HSE06 run on polar orthorhombic (Pca21) Hf0.25Zr0.75O2 with Ge on 3.12% of the cation sites, stress-free, one quasi-random Zr24Hf7GeO64 cell (remark: not checked against measurements) finished: computed band gap (counting any defect levels) = 5.6 eV
HSE06 on r2SCAN+rVV10 geometries run on wurtzite ZnO with Li on 16.7% of the cation sites and B on 16.7% of the cation sites, stress-free, one quasi-random Zn32Li8B8O48 cell, lowest unconstrained path found for polarization reversal in 48 formula units finished: computed band gap (at the transition state) = 2.9 eV
HSE06 on r2SCAN+rVV10 geometries run on nonpolar orthorhombic Pbcn polymorph of ZrO2 at an Sn cation fraction of 25%, zero pressure, one Zr24Sn8O64 SQS (remark: not checked against measurements) finished: computed band gap (counting any defect levels) = 5.5 eV
HSE06 on r2SCAN+rVV10 geometries run on rock salt GaN with Zn on 8.33% of the cation sites and Nb on 4.17% of the cation sites, stress-free, one quasi-random Ga42Zn4Nb2N48 cell (remark: this method missed its lab check) finished: computed band gap (counting any defect levels) = 2.0 eV
HSE06 on r2SCAN+rVV10 geometries run on (Li, Nb) co-doped layered hexagonal GaN with 12.5% Li and 12.5% Nb on the cation sites, layers held flat, zero pressure, one Ga36Li6Nb6N48 SQS (remark: this method missed its lab check) finished: computed band gap (counting any defect levels) = 1.0 eV
DD-PBE0 on r2SCAN+rVV10 geometries run on TiO2 in the anatase structure with Ti-site substitution of 3 Zr per 8 f.u., space group P2, single quasi-random configuration, relaxed stress-free cell (remark: not checked against measurements) finished: computed band gap = 3.9 eV
r²SCAN run on monoclinic (P21/c) ZrO2 with Gd on 6.25% of the cation sites and compensating vacancies on 1.56% of the O sites, clamped to the polar phase's (001) plane at -2% biaxial strain, in its own lowest orientation, one quasi-random Zr30Gd2O63 cell (remark: not checked against measurements; 4f levels left out) finished: computed band gap (counting any defect levels) = 4.2 eV
HSE06 on r2SCAN+rVV10 geometries run on tetragonal (P42/nmc) HfO2 with uncompensated vacancies on 3.12% of the O sites, clamped to the polar phase's (001) plane at -2% biaxial strain, in its own lowest orientation, Hf32O62 cell (remark: not checked against measurements) finished: computed band gap (counting any defect levels) = 2.2 eV
HSE06 on r2SCAN+rVV10 geometries run on Be-doped wurtzite ZnO with Be on 50% of cation sites, stress-free, single Zn24Be24O48 special quasirandom structure, collective polarization reversal through the hexagonal-BN-like intermediate finished: computed band gap (at the transition state) = 4.3 eV
HSE06 on r2SCAN+rVV10 geometries run on bilayer of PtSSe (S-Pt-Se from the bottom) on H-MoTe2 in AbA BaC stacking, stacking listed bottom to top, anions in uppercase, layers strained to a common in-plane lattice constant (remark: not checked against measurements) finished: computed band gap = 0.8 eV
GGA-PBEsol run on antipolar orthorhombic (Pbca) Hf0.5Zr0.5O2 with S on 3.12% of the anion sites, zero pressure, one Hf16Zr16O62S2 SQS (remark: not checked against measurements) finished: computed band gap (counting any defect levels) = 3.1 eV
GGA-PBEsol run on noncentrosymmetric orthorhombic Pca2₁ polymorph of HfO2, (101) thin film under -3% biaxial strain (remark: not checked against measurements) finished: computed band gap = 4.3 eV
HSE06 on r2SCAN+rVV10 geometries run on vacancy-compensated La-doped ZrO2 (monoclinic, P21/c) with 6.25% La on cation sites and 1.56% vacancies on O sites, epitaxially strained to the (001) plane of the polar phase at +1% biaxial strain, in its own lowest-energy orientation, single Zr30La2O63 SQS (remark: not checked against measurements) finished: computed band gap (counting any defect levels) = 5.0 eV
r2SCAN+rVV10 run on antipolar orthorhombic (Pbca) HfO2 with N on 9.38% of the anion sites and compensating vacancies on 4.69% of the O sites, stress-free, Hf32O55N6 cell (remark: not checked against measurements) finished: computed band gap (counting any defect levels) = 3.9 eV
HSE06 run on C-doped m-HfO2 (P21/c), 6.25 cat% C, zero pressure, one Hf30C2O64 SQS (remark: not checked against measurements) finished: computed band gap (counting any defect levels) = 5.8 eV
GGA-PBEsol run on polar orthorhombic Hf0.5Zr0.5O2 (space group 29) with a cation-site Ce fraction of 6.25%, film orientation (001), +3% biaxial strain, Hf15Zr15Ce2O64 simulation cell, one quasi-random structure (remark: not checked against measurements) finished: computed band gap (counting any defect levels) = 2.0 eV
r2SCAN+rVV10 run on RP Sr5Ti4O13, (001) film at -1% biaxial strain, space group Ccce (remark: not checked against measurements) finished: computed band gap = 2.3 eV
r2SCAN+rVV10 run on CaZrO3 perovskite, (110) epilayer, -2% equibiaxial strain, Pnma (remark: not checked against measurements) finished: computed band gap = 4.6 eV
r2SCAN+rVV10 run on 180° ferroelectric domain wall lying in the (21-30) plane of wurtzite InN, stepped IDB* (a kink each 2½ cells), propagating through movement of those kinks, under -2% c-plane biaxial strain (remark: not checked against measurements; one structure has almost no gap; small changes of the gap are unreliable) finished: computed band gap (of a single domain, on the supercell's k-mesh) = 0.0 eV, computed band gap (with the walls, on the supercell's k-mesh) = 0.1 eV, valence band edge relative to a single domain's = 0.00 eV, conduction band edge relative to a single domain's = 0.05 eV
HSE06 on r2SCAN+rVV10 geometries run on non-polar orthorhombic (Pbcn) Hf0.5Zr0.5O2 with Si on 12.5% of the cation sites, stress-free, one quasi-random Hf14Zr14Si4O64 cell (remark: not checked against measurements) finished: computed band gap (counting any defect levels) = 5.8 eV
r²SCAN run on polar orthorhombic HfO2 (space group 29) with a cation-site Sn fraction of 3.12%, zero pressure, one Hf31SnO64 SQS (remark: not checked against measurements) finished: computed band gap (counting any defect levels) = 4.5 eV
r²SCAN run on antipolar Pbca HfO2 co-doped with 3.12% Gd on the cation sublattice and 1.56% F on the anion sublattice, zero pressure, one Hf31GdO63F SQS (remark: not checked against measurements; 4f levels left out) finished: computed band gap (counting any defect levels) = 4.8 eV
HSE06 on r2SCAN+rVV10 geometries run on anatase TiO2, (100) film at +3% biaxial strain, space group Imma (remark: not checked against measurements) finished: computed band gap = 3.8 eV
HSE06 on r2SCAN+rVV10 geometries run on La-doped wurtzite Ga0.75Sc0.25N with La on 16.7% of cation sites, no applied stress, one quasirandom Ga28Sc12La8N48 supercell, lowest-energy route found for polarity inversion of 48 f.u., path unconstrained finished: computed band gap (at the transition state) = 2.6 eV